Calculated properties

Al2O3-doped HfO2 glass (19 mol% Al2O3) | DFT-r2SCAN (remark: a learned potential made the glass) | zero-frequency dielectric constant 16.0
Si0.53Al0.47O0.94N0.55 glass | r2SCAN+rVV10 (remark: a learned potential made the glass) | material density 2.935 g/cm3 | elastic modulus (E) 162 GPa | average cation CN 4.19 | average distance between bonded atoms 1.763 angstrom | formation energy E_f -2.30 eV/atom